Calculated properties

r²SCAN run on WSi2 (I4/mmm), Hf on Si's site, rich limits set by the pure elements or spontaneous vacancies, ignoring other compounds (remark: not checked against measurements; may not be converged with the cell's size) finished: defect formation energy of dissolved Hf, W-rich chemical potentials, bulk Hf reference = 1.51 eV, defect formation energy of dissolved Hf, Si-rich chemical potentials, bulk Hf reference = 1.98 eV
r²SCAN run on amorphous In-Ga-Zn oxide (In:Ga:Zn = 4:2:3), O atom (bonded to 1 In, 1 Ga and 1 Zn; 3.23 Å from the defect) at an O vacancy with one H 3.7 Å away (charge -1; as H on metal; the missing O was bonded to 1 In, 1 Ga and 2 Zn; the metals nearest to the vacant site are Zn at 1.6 Å, In at 2.0 Å, In at 2.2 Å, Zn at 2.3 Å and Ga at 3.0 Å) (remark: not checked against measurements; a learned potential made the glass; it may ionize in a larger cell; metals trap two of the electrons, and in HSE06 such forms are almost never as stable as charge +1; without the cell's charged background, about 0.2 eV higher per unit of positive charge; with the core hole its sign may differ) finished: initial-state O 1s core-level shift (CLS) from the mean O binding energy in the defect-free film = -0.33 eV, O 1s BE shift (initial state only, same atom, defective minus pristine) = 0.17 eV
r2SCAN+rVV10 run on Co(0001) + 14.3 Cl/nm² (adsorbed on the bare surface), periodic surface cell, 0.63 nm² in area (remark: a rebuilt layer, which a real surface needn't reach; from a provisional projection) finished: mean ICOHP per Cl-Co bond, added Cl with 3 Co neighbors = -1.54 eV, mean ICOBI per Cl–Co bond, added Cl with 3 Co neighbours = 0.23
r2SCAN ΔSCF on r2SCAN+rVV10 geometries run on bare Mo(110) slab, N atom (bonded to 2 H and C, and to Mo of the surface) of intact adsorbed tBuNH2, 0.89 nm⁻² coverage (remark: its lab check passed, but had no case like this) finished: binding energy of the N 1s photoemission line (zero at the Fermi level, calibrated using one measured line) = 399.73 eV
LAK on r2SCAN geometries run on amorphous In-Ga oxide (In:Ga = 1:2), O atom (bonded to 2 In and 1 Ga; 3.08 Å from the defect) at an O vacancy holding one H (charge +1; as H on metal; the missing O was bonded to 1 In and 2 Ga; nearest metals Ga at 1.7 Å, In at 2.2 Å, Ga at 2.4 Å, In at 3.2 Å and Ga at 3.6 Å) (remark: such values missed their lab check; a learned potential made the glass) finished: ¹⁷O quadrupolar coupling constant C_Q = 4.75 MHz
LAK on r2SCAN geometries run on non-crystalline In–Ga–Zn oxide with [In]:[Ga]:[Zn] = 1:1:4, O atom (bonded to 2 In and 2 Zn; 3.00 Å from the defect) at an O vacancy holding one H (charge +1; as H on metal; the missing O was bonded to 1 In, 1 Ga and 2 Zn; nearest metals Ga at 1.8 Å, Zn at 2.0 Å, In at 2.5 Å, Zn at 2.6 Å and Ga at 3.2 Å) (remark: such values missed their lab check; a learned potential made the glass) finished: ¹⁷O quadrupolar coupling constant C_Q = -2.07 MHz
optB88-vdW//rev-vdW-DF2 run on breakdown of SiH3SiHSiH2 already adsorbed on Co/Si-terminated CoSi2(110) into SiH2SiH* and SiH3* (remark: not checked against measurements) finished: energy of reaction with all species adsorbed separately = -0.86 eV
r2SCAN with HSE06 band edges + a polaron self-interaction correction run on Si2CN4 (Aea2), calcium-for-silicon substitution (remark: such peaks were too low in GaN) finished: vertical emission energy for radiative electron capture by the -1 state = 2.78 eV
DD-RSH-CAM run on ordered Ga0.75Al0.25P (P-43m), molybdenum-for-aluminum substitution, ordered alloy finished: q_max (stable charge states) = 1 e, lowest value of q among the stable charge states = -1 e
rev-vdW-DF2//r2SCAN+rVV10 run on initially bare WO3(001) (monoclinic phase) + 3.7 HBr/nm² adsorbed, removal of one surface atom as H2O(g), periodic surface cell, 1.08 nm² in area (remark: not checked against measurements; an upper bound) finished: minimum removal energy over the sites sampled, any ligands coming from the surface = 2.09 eV
ωB97M-V//ωB97X-D3(BJ) run on reactant complex of the gas-phase protolysis MoO2(acac)2 + CH3CH(CH3)OH → MoO2(CH3CH(CH3)O)(acac) + Hacac, singlet; Hacac: acetylacetone (enol), acac: acetylacetonate (remark: not checked against measurements) finished: enthalpy minus the summed enthalpies of the isolated reactants, all at 298 K = -40.3 kJ/mol
r2SCAN on HSE06 geometries run on polar orthorhombic HfO2 (Pca2_1), silicon-magnesium pair (Si_Hf–Mg_Hf), charge -1, spin 1/2, about C1 symmetry, nucleus: Mg with 6 O at 2.03 to 2.40 Å, part of the defect, 2.84 Å from the atom with the most spin (remark: this charge is never the stable one; the electron may be partly the host's own; the isotropic part lacks core polarization) finished: isotropic hyperfine constant a(²⁵Mg) = 0.53 MHz, ²⁵Mg axial hyperfine parameter b (A∥ = a + 2b) = -0.14 MHz